Formula & Space group & System & Theory & Remark & Result \\
\hline
Al$_8$SbAs$_7$ & F$\bar{4}$3m, cubic & Al-site Cr, an ordered alloy, on the 16e site with 3 As + 1 Sb neighbours at a mean 2.49 Å, with the pure elements as reservoirs & rev-vdW-DF2 with HSE06 band edges & not checked against measurements & formation energy with Fermi level in mid gap 2.04 eV; most stable charge with Fermi level in mid gap 0.00 e \\
zinc-blende GaAs & F$\bar{4}$3m, cubic & Ga antisite on the As site next to a Li interstitial defect, charge -1, C3v symmetry, local vibrational mode: the highest of 3, mainly a stretch of Ga-Li & RPBE at r2SCAN's lattice & - & harmonic wavenumber (64-site cell, one k-point) 416 cm-1 \\
the gas-phase reaction Mo(OMe)4 → MoH(OMe)3 + HCHO & - & - & ωB97M-V//PBE0-D3(BJ) & not checked against measurements; a ground state's spin is unsure & Gibbs energy of reaction at 500 K and 1 bar 44 kJ/mol; Gibbs energy of reaction at 700 K and 1 bar 5 kJ/mol \\
monoclinic HfO$_2$ & - & Hf-site In next to O-site S, charge +1, on the O site with 3 Hf at 2.04 to 2.14 Å & r²SCAN & - & Bader charge of O (one atom 2.0 Å from the defect's centre) -1.17 e; Bader charge of O (one atom 2.4 Å from the defect's centre, the lower in value of 2 sorts there) -1.35 e; Bader charge of O (one atom 2.4 Å from the defect's centre, the higher in value of 2 sorts there) -1.28 e; Bader charge of O (one atom 2.6 Å from the defect's centre) -1.34 e; Bader charge of Hf (one atom 2.9 Å from the defect's centre) 2.61 e; Bader charge of Hf (one atom 3.0 Å from the defect's centre) 2.56 e \\
IrO2 & P42/mnm & Ge migration by the vacancy mechanism, on Ir's site, paired with a vacancy of Ir & optB86b-vdW on r2SCAN geometries & not checked against measurements & solute-vacancy binding energy (positive if they attract) 0.00 eV \\
bilayer Al$_2$Se$_3$ in the α-In$_2$Se$_3$ structure, fourfold sides pointing away from the interface, on the sliding path from AbBcA BaCcB to AbBcA CbAaC stacking & - & sites lettered from the bottom, anions in capitals & LDA & not checked against measurements; the LDA lacks long-range dispersion & interlayer binding energy 8.82 meV/Å² \\
otherwise clean Si(001)-2×1, with its top layer of Ge & - & reaction SbH* → Sb* + H* (decomposition of an adsorbed fragment; the group's H moves to a surface Ge atom that is two bonds from its site) bridging the two atoms of one dimer (Ge and Ge), 2.36 nm² cell & r2SCAN+rVV10 & this method missed its lab check on barriers; a spin crossing wasn't calculated; the path was followed in a higher electronic state & activation barrier 0.73 eV; reverse barrier 0.78 eV \\
bare molybdenum (110) substrate & - & band of the antisymmetric deformation of CH3 bonded to three Mo (mixed with the umbrella of CH3 bonded to three Mo; the lower in wavenumber of 2 such; one mode per cell) at the reacting site after the step NMe2* → NMe* + CH3* (earlier: NMe2 is adsorbed alone), 1.1 nm² cell & rev-vdW-DF2 & such values missed their lab check in r2SCAN+rVV10; the product may have lower forms & harmonic wavenumber 1253 cm-1 \\